Computed values

| Formula | System | Functional | Remark | Result |
|---|---|---|---|---|
| GaAs (F-43m) with Ge on 3.12% of the As sites (6.9×10²⁰ cm⁻³) | periodic array of neutral dopants, at the undoped r2SCAN lattice, no spin-orbit coupling | TASK on r²SCAN geometries | not checked against measurements | Fermi velocity relative to that of the undoped band, corrected for supercell zone folding 1.01; retained spectral weight (unfolded band, Fermi surface) 88 %; projection of the band onto Ge atoms at the Fermi surface 7.7 %; wavefunction weight of the undoped band on the replaced atom at k$_{F}$ 2.3 % |
| PCl$_{3}$/H(1 ML, fcc)/Ru(0001) | coverage 0.99 per nm², intact | vdW-DF2 | not checked against measurements | adsorption energy E$_{ads}$ (negative = exothermic) -0.15 eV |
| adsorbed Al(CH$_{3}$CH(CH$_{2}$)CH$_{3}$)F$_{2}$ on the Al-terminated (110) facet of Al$_{3}$Ti | - | rev-vdW-DF2 | - | adsorption-induced change in zero-point energy -0.01 eV; q$_{Bader}$(ads) -1.04 e; adsorbate-induced work function change, one adsorbate per 1.4 nm² 0.12 eV; highest adsorbate normal-mode frequency (harmonic approximation) 2994 1/cm |
| pristine wurtzite ZnO(10-10) | reaction WF6 → WF5* + F* (dissociative adsorption), 1.34 nm² cell | r²SCAN+rVV10 | - | ZPE correction to the activation barrier, relative to the adsorbed state -0.02 eV; zero-point energy correction to the transition-state energy relative to the separated reactants 0.00 eV; ZPE contribution to the adsorption energy of the precursor state before reaction 0.02 eV; zero-point energy correction to the reaction energy from the separated reactants to the product 0.00 eV |
| the reaction Ir(cod)* + O* → Ir(cyclo[CCH2CH2CHCHCH2CH2CH])* + OH* on Ir(111) | cod: 1,5-cyclooctadiene | r²SCAN+rVV10//rev-vdW-DF2 | the same calculation in rev-vdW-DF2 missed its lab check | transition-state energy relative to the separately adsorbed reactants 1.47 eV |
| Ga$_{2}$O$_{3}$ with an amorphous structure | H atom (nearest O at 1.005 and 2.96 Å; its O has Ga at 1.89 Å (which has 4 O), Ga at 2.05 Å (5 O)) at interstitial H (charge 0; as a hydroxyl; nearest metals Ga at 2.1 Å, Ga at 2.4 Å, Ga at 2.6 Å, Ga at 2.9 Å and Ga at 3.4 Å) | r2SCAN | not checked against measurements; a learned potential made the glass; this form is never the stable one in HSE06 | A$_{iso}$(¹H) -4.8 MHz; ¹H hyperfine interaction along the principal axis of weakest coupling -34.3 MHz; A$_{mid}$(¹H) (hyperfine principal value of intermediate magnitude) -35.0 MHz; principal hyperfine parameter A$_{ii}$ of ¹H (largest in magnitude) 55.1 MHz |
| one Pd atom on free-standing pristine monolayer 1T-PtSe2 | - | r²SCAN+rVV10 | this method missed its lab check | E$_{ads}$ at the most favorable site, referenced to the isolated atom, positive for binding 2.71 eV; energy change on moving one Pd atom from the bulk to its most stable site 1.73 eV |
| oxidation of the Si–Si bond in the silicon cluster model SiH$_{2}$(OH)–Si(SiH$_{3}$)$_{3}$ by aqueous peracetic acid | 3 further explicit waters, etchant at 1 mol/L, multistep oxidation | ωB97M-V/C-PCM//B3LYP-D4 | this method missed its lab check; in ωB97M-V/SMD it lies below a neighboring minimum, so is no barrier from that side | activation free energy ΔG‡ from the isolated reactants to TS1 at 25 °C (H transfer with formation of the Si-O bond) 73.2 kJ mol⁻¹ |
| AlH(CH3)2 adsorbed on Al/Sc-terminated Al3Sc(111) | - | detailed balance with unit sticking on RPBE//rev-vdW-DF2 | the same calculation in rev-vdW-DF2 missed its lab check on binding energies; some starts fell apart, so it may be short-lived | lg(k$_{des}$/s⁻¹) at T = 200 °C 8.6; lg(k$_{des}$/s⁻¹) at T = 300 °C 10.1; lg(k$_{des}$/s⁻¹) at T = 400 °C 11.1 |
| reaction AlH(CH$_{3}$)$_{2}$(g) + Si$_{2}$Cl$_{6}$(g) → AlH(SiCl$_{3}$)(CH$_{3}$)(g) + SiCl$_{3}$CH$_{3}$(g) | - | PBE0-D3(BJ)//ωB97X-D3(BJ) | not checked against measurements | H(TS) − H(separated reactants) at 298 K on the singlet (S = 0) surface 76.5 kJ mol⁻¹ |
| the reaction cyclo[CH2CH2CH2CH2CH2]* → cyclo[CH2CH2CH2CH2CH]* + H* on W(110) | - | RPBE//rev-vdW-DF2 | not checked against measurements | surface reaction energy ΔE, each adsorbate in its own cell -0.32 eV |
| Pca2₁ HfO$_{2}$ with 6.25% Pr on cation sites, compensated by vacancies on 1.56% of O sites | stress-free, one quasi-random Hf30Pr2O63 cell | PBEsol | not checked against measurements | one third of the trace of the optical dielectric tensor 5.10 |